{"formula": "F12MnTa2", "case": "neutral F vacancy (site 6 of 6) in a sheet, supercell size: 30 atoms", "xc": "PBEsol", "net spin moment of the cell [μB]": 11, "largest spin moment on one atom [μB]": 4.334}
{"formula": "cubic O3W", "sg": "Pm-3m", "case": "Ir dopant on a W site, 1-in-8 replacement", "xc": "LDA", "remark": "doubtful: the moment doesn't fit the electron count, so bands are partly filled on this k-mesh", "net spin moment of the cell [μB]": 0.568, "largest spin moment on one atom [μB]": 0.199}